Calculated properties

When Si2Te3I2 in P-4 is calculated with r²SCAN+D4, the average volume per atom is 39.7 Å^3/atom.
When orthorhombic Zr3Si2S in Pmmn is calculated with r2SCAN, the average volume per atom is 17.7 Å^3/atom.
When orthorhombic YAsS in Pnma is calculated with r2SCAN, the average volume per atom is 20.8 Å^3/atom.
We ran r²SCAN+rVV10 on tetragonal CuGa5S8 in P-42m and found that its average volume per atom is 20.2 Å^3/atom.
When monoclinic PrEr3S6 in P21/m is calculated with r2SCAN, the average volume per atom is 23.3 Å^3/atom.
When orthorhombic Sc3C2 in Fddd is calculated with PBEsol, the average volume per atom is 15.5 Å^3/atom.
We ran r2SCAN on hexagonal KBaScSiO5 in P63/mmc and found that its average volume per atom is 15.1 Å^3/atom.
When rhombohedral MgNiAl6V8O32 in R3 is calculated with r²SCAN+rVV10, the average volume per atom is 11.8 Å^3/atom.
We ran HSE06 on tetragonal MgTiNi2Sb2 in I-42d and found that its average volume per atom is 17.4 Å^3/atom.
We ran PBE0 on Sr16Hf7WO32 in P2/m and found that its average volume per atom is 15.1 Å^3/atom.
We ran r2SCAN on Mg2Mn3O8 in R-3m and found that its average volume per atom is 10.8 Å^3/atom.
We ran r2SCAN on rhombohedral TaNb4S4 in R3m and found that its average volume per atom is 15.9 Å^3/atom.